Calculated properties

compound  space group  case  method  enthalpy of formation [eV atom⁻¹]
LaPd2VO6  P42/mcm  -  DFT-r2SCAN  -1.9
CuGaMoO5  Pbca, orthorhombic  -  DFT-r2SCAN  -1.8
NiCu4P2  Cmcm, orthorhombic  -  r²SCAN+rVV10  -0.2
Cr2SnO5  P2_1/c, monoclinic  -  r²SCAN+U+rVV10  -2.2
Cu(C10H10N4)(NO3)2  P-1, triclinic  -  r²SCAN+rVV10  -0.1
YCu5S4  P-31m, trigonal  -  r²SCAN+rVV10  -0.8
Y2W2Fe3Co12  R-3m  -  DFT-r2SCAN  0.0
Zn2FeScO5  Pm, monoclinic  -  r²SCAN+U  -2.3
Ca2NiAg  Cmcm, orthorhombic  -  DFT-r2SCAN  -0.1
Al3NbO6  C2/m, monoclinic  spin-restricted  DFT-r2SCAN  -3.1
Cu2CoScO5  C2/c, monoclinic  -  r²SCAN+U  -1.7
Be2SiON2  P6_3mc, hexagonal  -  DFT-r2SCAN  -1.8